Compound  Functional  Remark  Reaction energy at infinite separation of the adsorbed species [eV]
cyclo[C(C(C)(CH2))CCHC(CH2)CHCH](ads) + O(ads) → cyclo[C(C(C)(CH2))CCC(CH2)CHCH](ads) + OH(ads) on Ru(10-15)  optB88-vdW//rev-vdW-DF2  not checked against measurements  0.20
elementary step CHCO* + * → CHC* + O* on Mo(111)  optB88-vdW//rev-vdW-DF2  not checked against measurements  -1.09